Computed values

## Zn4S2SeTe (Cm)
DFT (PBE) results
unit-cell edge length a: 13.34 angstrom
unit cell dimension b: 4.030 angstrom
lattice parameter c: 6.970 angstrom
D_calc: 4.793 g/cm3
average distance from each atom to its closest neighbor: 2.412 angstrom
conventional-cell β: 100.2 degrees

## rhombohedral ordered AlP0.75As0.25 (R3m), Se on the As site, substituted fraction x = 1/4
DFT (PBE) results
calculated maximum gap around the Fermi energy: 1.369 eV
calculated energy separation between the highest filled and lowest empty states: 0.000 eV